Computed values

RPBE gives O diffusion along the fcc Al Σ3[1-10](112) STGB (remark: the same calculation in r2SCAN missed its lab check) a segregation energy from its most stable site in bulk Al (negative if bound) of -0.12 eV.